Simulation summary

Formula  System  Method  Remark  Bader charge of the reacting O atom at the transition state [e]  Bader charge of the reacting Si atom at the transition state [e]  Bader charge of the reacting Hf atom at the transition state [e]  Bader charge of the reacting Cl atom at the transition state [e]
methylated amorphous SiO2 (a model of SiOCH), with 2.8 Si-CH3 and 1.4 OH per nm²  reaction O-[C4H12NSi]* + HfCl4 → O-HfCl3* + [C4H12NSi]Cl at a full inhibitor layer of bis(dimethylamino)dimethylsilane (bound by SiMe2(NMe2)2 + H* → SiC4H12N* + C2H7N; 0.7 per nm²), 1.45 nm² cell  r2SCAN+rVV10  one patch of a glass that a learned potential made; the slab may have a lower form  -1.57  2.91  2.49  -0.67